At the DFT (LDA) level, a slab cut parallel to the (0001) plane of Mn₃Fe (about 12 Å thick ({0001} on the underlying hexagonal axes), with Sn for the outermost Fe) shows a density of states within about 0.2 eV of the Fermi level of 1.182 states/eV per atom. According to vdW-DF2, a neutral vacancy on the Ga sublattice (V_Ga) (next to 2 Ag, 8 Ga and 2 Sn) in AgGa₆Sn (P4/mmm) (32-atom cell, from the pure elements) (remark: doubtful: it includes the strain energy of another functional's geometry) has a defect formation energy of -0.76 eV.